Simulation summary

We ran DFT-LDA on Ti3TaNb2Hf2C8 in P1 (remark: doubtful: it includes the strain energy of another functional's geometry) and found that its enthalpy of mixing ΔH_mix from the C2/m end members HfNbTi2C4 and HfNbTa2C4 is -13.04 meV/atom.